{"formula": "hexagonal intermetallic TiTaCu₂", "sg": "#187", "xc": "PET-OMAD-S (machine-learned potential)", "formation energy [eV per atom]": 0.2}
{"formula": "hexagonal intermetallic LaPtZn", "sg": "#187", "xc": "DFT-PBEsol", "formation energy [eV per atom]": -0.8}